defect chalcopyrite cadmium thiogallate in I-4, tetragonal
functional: PET-OMAD-S (machine-learned potential)
K_0: 40 GPa

antifluorite lithium sulfide, strained +4.5% in shear between [110] and [001]
functional: PBEsol
K_0: 42 GPa
observed: unstrained Li2S (Fm-3m): bulk modulus = 52 GPa

Ga3Ni2 in P-3m1, trigonal
functional: PET-OMAD-S (machine-learned potential)
K_0: 129 GPa

GaBNAs in P-6m2, +0.5% biaxial strain in the (0001) plane
functional: PBE+D3(BJ)
K_0: 70 GPa